DFT results

| formula | symmetry | system | experimental value | theory | remark | result |
|---|---|---|---|---|---|---|
| Ba2S | P-3m1 | - | - | DFT-r2SCAN | - | ρ 3.66 g/cm3; energy relative to competing phases 84 meV atom⁻¹; E_coh per atom 3.88 eV/atom; electronic DOS g(E_F) 0.87 per eV per atom |
| tetragonal Cl1 Li1 Mg7 Te7 | P-4 | - | - | r2SCAN+rVV10 | - | atomic volume 32 Å³ per atom |
| half-Heusler ZrNiGe | - | - | - | the study of doping limits (r2SCAN+rVV10, against HSE06's band edges) | - | p-type Fermi-level pinning energy above the valence-band maximum -0.35 eV; n-type doping limit below the conduction band minimum -1.03 eV |
| Ca27Po2S25 | Immm | neutral S vacancy | - | DFT-r2SCAN | - | change in net magnetic moment per vacancy 0.00 μB |
| AsTe2 | C2 | - | - | r2SCAN+rVV10 | - | theoretical bandgap 0.5 eV |
| orthorhombic Ag3 Po2 | Pmma | - | - | DFT-r2SCAN | - | atomic volume 26 Å³ per atom |
| rhombohedral Ir1 La3 O6 | R-3c | - | - | DFT-HSE06 | - | theoretical smallest direct gap 3.69 eV; ρ 7.85 g/cm3 |
| tetragonal Hf1 Pd2 Ti1 | I4/mmm | - | - | DFT-r2SCAN | - | total magnetic moment per atom 0.0 μB/atom |
| KYPd6Se8 | Pm-3 | neutral Se vacancy | - | DFT-r2SCAN | - | change in net magnetic moment per vacancy 0.00 μB |
| Zn4In3Ga3As6Te4 | P1 | - | - | r2SCAN+rVV10 | - | atomic volume 26 Å³ per atom |
| monoclinic Al1 Ge2 Ir2 Pd1 Te3 | P21/c | - | - | DFT-HSE06 | - | theoretical smallest direct gap 1.08 eV |
| cubic Hf1 O8 W2 | P213 | - | bulk modulus = 69 GPa (α, 298 K) | DFT-r2SCAN | - | B_0 103 GPa |
| tetragonal Al3 Li2 Ni2 | I4/mmm | - | - | DFT-r2SCAN | - | atomic volume 14 Å³ per atom |
| hexagonal C2 Mg1 Sc3 | P63/mmc | - | - | DFT-r2SCAN | - | B_0 69 GPa |
| TeSeO4 | Pca21 | - | - | r2SCAN+rVV10 | - | B_0 37 GPa |
| CuCoO2 | P42/mmc | - | - | r2SCAN+U | - | B_0 150 GPa |
| orthorhombic Nb19 O49 Rb4 | Immm | - | - | DFT-r2SCAN | the magnetic order is undecided | maximum on-site magnetic moment 0.16 μB; magnetisation μ_0M 0.01 T; modulus of the electron spin polarization P(E_F) 26 % |
| tetragonal Cd1 Cu3 In3 Mg1 S16 Si4 | P-4 | - | - | DFT-r2SCAN | - | E_f -0.8 eV/atom |
| tetragonal Hg1 In1 S6 Sc1 Sn1 | I41md | - | - | r2SCAN+rVV10 | - | ρ 4.76 g/cm3; energy relative to competing phases 42 meV atom⁻¹; E_coh per atom 3.88 eV/atom |
| UNi4As2 | P42/mnm | - | - | DFT-r2SCAN | - | maximum on-site magnetic moment 2.01 μB; magnetisation μ_0M 0.00 T; modulus of the electron spin polarization P(E_F) 0.00 %; FM stabilisation energy against the most favourable competing order -26 meV per magnetic atom |
| rhombohedral Au2 C1 Mo2 O2 | R-3m | - | - | DFT-r2SCAN | - | E_f -0.9 eV/atom |
| tetragonal Cr5 Fe1 Mn2 N8 | P4/mmm | - | - | DFT-r2SCAN | - | B_0 249 GPa |
| orthorhombic Al3 Ni1 Ru2 | Pmma | - | - | DFT-r2SCAN | - | G 126 GPa; Young's modulus (Y) 313 GPa |
| monoclinic Cu1 Ge8 Ir7 | Pm | - | - | DFT-r2SCAN | - | total magnetic moment per atom 0.0 μB/atom |
| rhombohedral La3 Pt2 | R-3 | - | - | DFT-r2SCAN | - | total magnetic moment per atom 0.0 μB/atom |
| Ni3AuN | Pm-3m | - | - | DFT-r2SCAN | - | B_0 223 GPa |
| tetragonal Er1 Mo4 Na5 O16 | I41/a | - | - | DFT-r2SCAN | - | G 25 GPa; Young's modulus (Y) 65 GPa |
| (102)-oriented tetragonal Ac1 Cu1 Sb2 surface | P4/nmm | - | - | r2SCAN+rVV10 | - | electron work function 3.6 eV |
| Zn8Ti12N9 | P-3 | (0001) surface | - | DFT-r2SCAN | - | E_surf 0.9 J/m2 |
| ZnTaO3 | P-1 | - | - | DFT-r2SCAN | - | atomic volume 14 Å³ per atom |
| tetragonal Ca1 Cs1 Sb1 | P4/nmm | - | - | DFT-HSE06 | - | theoretical smallest direct gap 2.52 eV |
| trigonal Li4 N19 Sc7 Zr10 | P3m1 | - | - | DFT-r2SCAN | - | total magnetic moment per atom 0.0 μB/atom |